Calculated properties

With ωB97X-D3(BJ), we obtain for the reactant complex of the gas-phase protolysis HfI4 + (CH3)2NNH2 → Hf(CH3N(CH3)NH)I3 + HI (singlet) a ΔS(298 K, 1 bar) relative to separated reactants of -174.9 J/(mol K) and a sum of Hirshfeld atomic charges Σq over the fragment from reactant 1 of -0.38 e.
Calculations on the reactant complex of the gas-phase silylation Cu(acac)2 + SiH2Cl2 → Cu(SiHCl2)(acac) + Hacac (doublet; Hacac: acetylacetone (enol), acac: acetylacetonate) with ωB97X-D3(BJ) yield a ΔS(298 K, 1 bar) relative to separated reactants of -150.3 J/(mol K), a sum of Hirshfeld atomic charges Σq over the fragment from reactant 1 of 0.02 e and a total spin population on the atoms of the first reactant of 1.00.
Calculations on the IrCl3···Si2H6 precursor complex on the gas-phase oxidative-addition pathway to Ir(SiH3)2Cl3 (spin triplet) with ωB97X-D3(BJ) yield a ΔS(298 K, 1 bar) relative to separated reactants of -172.1 J/(mol K), an additional inter-reactant Ir–H bond distance of 1.72 Å, a Mayer bond order of the extra iridium–hydrogen bond connecting the two reactant fragments of 0.42, a sum of Hirshfeld atomic charges Σq over the fragment from reactant 1 of -0.31 e and a total spin population on the atoms of the first reactant of 1.63.
With ωB97X-D3(BJ) (ωB97X-V for some structures), we obtain for the gas-phase Ni(acac)2···CH3CH(CH3)OH reactant complex for protolysis to Ni(CH3CH(CH3)O)(acac) + acetylacetone (triplet; Hacac: acetylacetone (enol), acac: acetylacetonate) (remark: a ground state's spin is unsure) a ΔS(298 K, 1 bar) relative to separated reactants of -188.0 J/(mol K).
Calculations on the reactant complex of the gas-phase oxidative addition Rh(C2H4)(acac) + N2H4 → Rh(C2H4)(acac)(NH2)2 (singlet; acac: acetylacetonate) with ωB97X-D3(BJ) yield a ΔS(298 K, 1 bar) relative to separated reactants of -169.3 J/(mol K) and a sum of Hirshfeld atomic charges Σq over the fragment from reactant 1 of -0.21 e.
With ωB97X-D3(BJ), we obtain for the product complex of the gas-phase abstraction Ir(Me-amd)(CO)2 + OH → Ir(CH3NC(CH3)NCH2)(CO)2 + H2O (doublet; Me-amd: N,N'-dimethylacetamidinate) a ΔS(298 K, 1 bar) relative to separated reactants of -115.4 J/(mol K), a sum of Hirshfeld atomic charges Σq over the fragment from reactant 1 of 0.16 e and a total spin population on the atoms of the first reactant of 1.00.
Calculations on the product complex of the gas-phase ligand exchange NbF5 + SiCl(CH3)3 → NbClF4 + SiF(CH3)3 (singlet) with ωB97X-D3(BJ) yield a ΔS(298 K, 1 bar) relative to separated reactants of -149.6 J/(mol K) and a sum of Hirshfeld atomic charges Σq over the fragment from reactant 1 of -0.09 e.
With ωB97X-D3(BJ), we obtain for an intermediate of the gas-phase ligand exchange Sc(Me-amd)3 + AlH3 → ScH(Me-amd)2 + AlH2(Me-amd) (singlet, with both the old and the new bonds; Me-amd: N,N'-dimethylacetamidinate) a ΔS(298 K, 1 bar) relative to separated reactants of -173.4 J/(mol K), an additional inter-reactant Sc–Al bond distance of 2.98 Å, a Mayer bond order of the extra scandium–aluminum bond connecting the two reactant fragments of 0.17 and a sum of Hirshfeld atomic charges Σq over the fragment from reactant 1 of 0.22 e.
Calculations on the product complex of the gas-phase ligand exchange WO2Cl2 + AlH(CH3)2 → WH(O)2Cl + Al(CH3)2Cl (singlet) with ωB97X-D3(BJ) yield a ΔS(298 K, 1 bar) relative to separated reactants of -176.1 J/(mol K), an additional inter-reactant O–Al bond distance of 1.88 Å, a Mayer bond order of the extra oxygen–aluminum bond connecting the two reactant fragments of 0.61 and a sum of Hirshfeld atomic charges Σq over the fragment from reactant 1 of -0.05 e.
With ωB97X-D3(BJ), we obtain for the reactant complex of the gas-phase abstraction Rh(C2H4)2(acac) + NH2 → Rh(CH3C(O)CHC(CH2)O)(C2H4)2 + NH3 (doublet; acac: acetylacetonate) a ΔS(298 K, 1 bar) relative to separated reactants of -144.9 J/(mol K), an additional inter-reactant Rh–N bond distance of 2.18 Å, a Mayer bond order of the extra rhodium–nitrogen bond connecting the two reactant fragments of 0.85, a sum of Hirshfeld atomic charges Σq over the fragment from reactant 1 of 0.26 e and a total spin population on the atoms of the first reactant of 0.66.
Calculations on the W(CO)5···PH3 precursor complex on the gas-phase oxidative-addition pathway to WH(PH2)(CO)5 (total electron spin 0) with ωB97X-D3(BJ) yield a ΔS(298 K, 1 bar) relative to separated reactants of -144.8 J/(mol K) and a sum of Hirshfeld atomic charges Σq over the fragment from reactant 1 of -0.20 e.
Calculations on the product complex of the gas-phase protonolysis Zr(N(CH3)2)4 + CH3OH → Zr(N(CH3)2)3(CH3O) + HN(CH3)2 (total electron spin 0) with ωB97X-D3(BJ) yield a ΔS(298 K, 1 bar) relative to separated reactants of -167.7 J/(mol K) and a sum of Hirshfeld atomic charges Σq over the fragment from reactant 1 of 0.13 e.
With ωB97X-D3(BJ), we obtain for the product complex of the gas-phase ligand metathesis YCl3 + Al(N(CH3)2)3 → Y(N(CH3)2)Cl2 + Al(N(CH3)2)2Cl (total electron spin 0) a ΔS(298 K, 1 bar) relative to separated reactants of -184.6 J/(mol K), an additional inter-reactant Y–N bond distance of 2.30 Å, a Mayer bond order of the extra yttrium–nitrogen bond connecting the two reactant fragments of 0.52 and a sum of Hirshfeld atomic charges Σq over the fragment from reactant 1 of -0.20 e.
With ωB97X-D3(BJ), we obtain for the reactant complex of the gas-phase protolysis SnCl2 + CH3CH2OH → Sn(CH3CH2O)Cl + HCl (singlet) a ΔS(298 K, 1 bar) relative to separated reactants of -156.5 J/(mol K) and a sum of Hirshfeld atomic charges Σq over the fragment from reactant 1 of -0.20 e.
With ωB97X-D3(BJ), we obtain for the reactant complex of the gas-phase abstraction Ga(C2H5)3 + F → Ga(CH3CH)(C2H5)2 + HF (doublet) a ΔS(298 K, 1 bar) relative to separated reactants of -103.1 J/(mol K), an additional inter-reactant Ga–F bond distance of 1.80 Å, a Mayer bond order of the extra gallium–fluorine bond connecting the two reactant fragments of 0.89, a sum of Hirshfeld atomic charges Σq over the fragment from reactant 1 of 0.36 e and a total spin population on the atoms of the first reactant of 0.98.
Calculations on the product complex of the gas-phase ligand exchange Al(CH3CH(CH3)O)(CH3)2 + In(CH3)3 → Al(CH3)3 + In(CH3CH(CH3)O)(CH3)2 (singlet) with ωB97X-D3(BJ) yield a ΔS(298 K, 1 bar) relative to separated reactants of -217.1 J/(mol K) and a sum of Hirshfeld atomic charges Σq over the fragment from reactant 1 of -0.12 e.
With ωB97X-D3(BJ), we obtain for the reactant complex of the gas-phase ligand exchange Ti(N(CH3)2)2Cl2 + BH3 → TiH(N(CH3)2)Cl2 + BH2N(CH3)2 (total electron spin 0) a ΔS(298 K, 1 bar) relative to separated reactants of -157.2 J/(mol K), an additional inter-reactant Ti–B bond distance of 2.64 Å, a Mayer bond order of the extra titanium–boron bond connecting the two reactant fragments of 0.17, an additional inter-reactant Cl–B bond distance of 1.95 Å, a Mayer bond order of the extra chlorine–boron bond connecting the two reactant fragments of 0.71 and a sum of Hirshfeld atomic charges Σq over the fragment from reactant 1 of 0.23 e.
With ωB97X-D3(BJ), we obtain for the product complex (PC) for the ligand exchange Ga(C2H5)3(g) + Ga(CH3)3(g) → Ga(C2H5)2(CH3)(g) + Ga(C2H5)(CH3)2(g) (total electron spin 0) a ΔS(298 K, 1 bar) relative to separated reactants of -197.2 J/(mol K), an internuclear distance R(Ga–Ga) of the extra bond between the two reacting species of 2.54 Å, a Ga-Ga Mayer index, additional bond between the reaction partners of 0.23, an additional inter-reactant Ga–C bond distance of 2.20 Å, a Mayer bond order of the extra gallium–carbon bond connecting the two reactant fragments of 0.55 and a sum of Hirshfeld atomic charges Σq over the fragment from reactant 1 of -0.08 e.
Calculations on the product complex of the gas-phase ligand exchange MoF6 + In(CH3)3 → Mo(CH3)F5 + In(CH3)2F (singlet) with ωB97X-D3(BJ) yield a ΔS(298 K, 1 bar) relative to separated reactants of -174.9 J/(mol K), an additional inter-reactant F–In bond distance of 2.21 Å, a Mayer bond order of the extra fluorine–indium bond connecting the two reactant fragments of 0.21 and a sum of Hirshfeld atomic charges Σq over the fragment from reactant 1 of -0.36 e.